Task: estimate the PBEsol result for the Hf4C3N(01-18) surface (#166).
Answer: surface energy per unit area 1.87 J/m2

Q: What does r²SCAN+rVV10 give for the Ag4CdGe2S7(0 1 0) surface (#9) (remark: perhaps lowered by a distortion)?
A: The surface energy per unit area is 0.56 J/m2.

Task: estimate the r2SCAN result for the Sn2Te5(1 0 0) surface (#12).
Answer: surface energy per unit area 0.08 J/m2

Task: estimate the r²SCAN+rVV10 result for the Hg2CdTe2Se(1 0 0) surface (#44).
Answer: surface energy per unit area 0.31 J/m2

Task: estimate the r2SCAN result for a (1 1 1) slab of bismuth tungstate (Bi2WO6) (#41).
Answer: surface energy per unit area 0.66 J/m2

Q: What does r2SCAN give for the MgAuIn(2 1 0) surface (#216)?
A: The surface energy per unit area is 0.91 J/m2.

Task: estimate the r2SCAN result for the NbSe7F48(0001) surface (#148) (remark: may be polar).
Answer: surface energy per unit area 0.02 J/m2

Q: What does r2SCAN give for the melilite-type Ca2MgGe2O7(1 0 1) surface?
A: The surface energy per unit area is 0.90 J/m2.

Q: What does r2SCAN give for the PbGa2O4(1 0 0) surface (#40)?
A: The surface energy per unit area is 0.84 J/m2.

Q: What does r2SCAN give for the TiNbMo(1 1 3) surface (#42)?
A: The surface energy per unit area is 2.32 J/m2.

Task: estimate the r²SCAN+rVV10 result for the Fe3NiAs4(0 1 1) surface (#6).
Answer: surface energy per unit area 1.22 J/m2

Task: estimate the r²SCAN+rVV10 result for a (0 0 1) slab of copper magnesium tin selenide (Cu2MgSnSe4) (#121) (remark: may be polar).
Answer: surface energy per unit area 1.06 J/m2